Simulation summary

## Ti3N (P6322)
PBEsol+DMFT results
largest local d moment surviving at long times in the paramagnet: 0.090 μ_B
max. d-shell μ_inst: 1.597 μ_B
quasiparticle mass enhancement: 1.224

## intermetallic HfNbZn₂ (Fm3̄m, no. 225)
PBEsol+DMFT results
largest local d moment surviving at long times in the paramagnet: 0.335 μ_B
max. d-shell μ_inst: 1.804 μ_B
quasiparticle mass enhancement: 1.152

## CaRu₂GeAs (I4mm, no. 107), (100) biaxial strain, ε = -0.5%
PBEsol+DMFT results
largest local d moment surviving at long times in the paramagnet: 0.088 μ_B
max. d-shell μ_inst: 1.430 μ_B
quasiparticle mass enhancement: 1.119

## intermetallic WRh₅ (P6̄2m, no. 189)
PBEsol+DMFT results
largest local d moment surviving at long times in the paramagnet: 0.101 μ_B
max. d-shell μ_inst: 1.295 μ_B
quasiparticle mass enhancement: 1.177

## intermetallic Mn₂FeZn (P4/mmm, no. 123)
PBEsol+DMFT results
largest local d moment surviving at long times in the paramagnet: 2.541 μ_B
max. d-shell μ_inst: 2.991 μ_B

## La2PdZnAs2O2 (P-4m2), +2.4% biaxial strain in the (110) plane, other dimensions held
PBEsol+DMFT results
largest local d moment surviving at long times in the paramagnet: 0.061 μ_B
max. d-shell μ_inst: 0.770 μ_B
quasiparticle mass enhancement: 1.026

## CrB-type MnB
PBEsol+DMFT results
largest local d moment surviving at long times in the paramagnet: 1.272 μ_B
max. d-shell μ_inst: 2.249 μ_B
quasiparticle mass enhancement: 3.158

## Ba₂Pt₂RhAuB₄ (C222, no. 21)
PBEsol+DMFT results
largest local d moment surviving at long times in the paramagnet: 0.060 μ_B
max. d-shell μ_inst: 1.238 μ_B
quasiparticle mass enhancement: 1.010

## Cr₆Al₂GaC₃ (chromium aluminum gallium carbide) (C2/m, no. 12)
PBEsol+DMFT results
largest local d moment surviving at long times in the paramagnet: 0.526 μ_B
max. d-shell μ_inst: 1.974 μ_B
quasiparticle mass enhancement: 1.434

## Mg3VO4 (P2/c), -3.6% biaxial strain in the (100) plane
PBEsol+DMFT results
largest local d moment surviving at long times in the paramagnet: 2.885 μ_B
max. d-shell μ_inst: 2.969 μ_B

## TiWZn4 (P4/mmm)
PBEsol+DMFT results
largest local d moment surviving at long times in the paramagnet: 0.378 μ_B
max. d-shell μ_inst: 1.742 μ_B
quasiparticle mass enhancement: 1.284

## Ti₂PdSi₂ (titanium palladium silicide) (Immm, no. 71)
PBEsol+DMFT results
largest local d moment surviving at long times in the paramagnet: 0.154 μ_B
max. d-shell μ_inst: 1.649 μ_B
quasiparticle mass enhancement: 1.170

## TiTa₃Si₂ (titanium tantalum silicide) (Fmm2, no. 42)
PBEsol+DMFT results
largest local d moment surviving at long times in the paramagnet: 0.081 μ_B
max. d-shell μ_inst: 1.609 μ_B
quasiparticle mass enhancement: 1.043

## CaCo₂Si₂ (calcium cobalt silicide) (I4/mmm, no. 139)
PBEsol+DMFT results
largest local d moment surviving at long times in the paramagnet: 0.075 μ_B
max. d-shell μ_inst: 1.351 μ_B
quasiparticle mass enhancement: 1.210

## V₄MgC₂Sb (P6̄m2, no. 187)
PBEsol+DMFT results
largest local d moment surviving at long times in the paramagnet: 0.226 μ_B
max. d-shell μ_inst: 1.850 μ_B
quasiparticle mass enhancement: 1.276

## NbRu3B (Pm-3m)
PBEsol+DMFT results
largest local d moment surviving at long times in the paramagnet: 0.054 μ_B
max. d-shell μ_inst: 1.706 μ_B
quasiparticle mass enhancement: 1.178

## CrCuTe₄ (chromium copper telluride) (P2/m, no. 10), (100) biaxial strain, ε = -1.5%
PBEsol+DMFT results
largest local d moment surviving at long times in the paramagnet: 3.324 μ_B
max. d-shell μ_inst: 3.549 μ_B

## TiPt5 (Cmmm)
PBEsol+DMFT results
largest local d moment surviving at long times in the paramagnet: 0.000 μ_B
max. d-shell μ_inst: 1.546 μ_B
quasiparticle mass enhancement: 1.016

## intermetallic RuPt (P4/mmm, no. 123)
PBEsol+DMFT results
largest local d moment surviving at long times in the paramagnet: 0.257 μ_B
max. d-shell μ_inst: 1.620 μ_B
quasiparticle mass enhancement: 1.203

## NiPtH₆ (nickel platinum hydride) (R3̄, no. 148)
PBEsol+DMFT results
largest local d moment surviving at long times in the paramagnet: 0.075 μ_B
max. d-shell μ_inst: 0.950 μ_B
quasiparticle mass enhancement: 1.168

## intermetallic Ti₂AgAl₃ (R3̄m, no. 166)
PBEsol+DMFT results
largest local d moment surviving at long times in the paramagnet: 0.433 μ_B
max. d-shell μ_inst: 1.706 μ_B
quasiparticle mass enhancement: 1.351

## intermetallic Hf₂Nb₂Al₃ (P6/mmm, no. 191), with the lattice vectors of Hf₂Zr₂Al₃
PBEsol+DMFT results
largest local d moment surviving at long times in the paramagnet: 0.202 μ_B
max. d-shell μ_inst: 1.780 μ_B
quasiparticle mass enhancement: 1.108

## VWB₄ (vanadium tungsten boride) (Immm, no. 71)
PBEsol+DMFT results
largest local d moment surviving at long times in the paramagnet: 0.255 μ_B
max. d-shell μ_inst: 1.808 μ_B
quasiparticle mass enhancement: 1.175

## Ti₂As₂TeSe (Imm2, no. 44)
PBEsol+DMFT results
largest local d moment surviving at long times in the paramagnet: 0.033 μ_B
max. d-shell μ_inst: 1.590 μ_B
quasiparticle mass enhancement: 1.085

## TiSi2C3 (Pmm2)
PBEsol+DMFT results
largest local d moment surviving at long times in the paramagnet: 0.000 μ_B
max. d-shell μ_inst: 1.437 μ_B

## VTaCB (P6̄m2, no. 187), with the lattice vectors of VTaCN
PBEsol+DMFT results
largest local d moment surviving at long times in the paramagnet: 0.109 μ_B
max. d-shell μ_inst: 1.736 μ_B
quasiparticle mass enhancement: 1.146

## BaPdO3 (Pm-3m)
PBEsol+DMFT results
largest local d moment surviving at long times in the paramagnet: 0.040 μ_B
max. d-shell μ_inst: 1.122 μ_B
quasiparticle mass enhancement: 1.084

## intermetallic Ta₅Fe (P4/mmm, no. 123)
PBEsol+DMFT results
largest local d moment surviving at long times in the paramagnet: 0.453 μ_B
max. d-shell μ_inst: 1.827 μ_B
quasiparticle mass enhancement: 1.197

## LuRhPt (Imma)
PBEsol+DMFT results
largest local d moment surviving at long times in the paramagnet: 0.080 μ_B
max. d-shell μ_inst: 1.231 μ_B
quasiparticle mass enhancement: 1.073

## Hf3TiC2N2 (Cmmm)
PBEsol+DMFT results
largest local d moment surviving at long times in the paramagnet: 0.118 μ_B
max. d-shell μ_inst: 1.486 μ_B
quasiparticle mass enhancement: 1.104

## FeNi2CuN (P4/mmm)
PBEsol+DMFT results
largest local d moment surviving at long times in the paramagnet: 2.278 μ_B
max. d-shell μ_inst: 2.575 μ_B

## intermetallic TiAgAl₅ (P4/mmm, no. 123)
PBEsol+DMFT results
largest local d moment surviving at long times in the paramagnet: 0.156 μ_B
max. d-shell μ_inst: 1.664 μ_B
quasiparticle mass enhancement: 1.083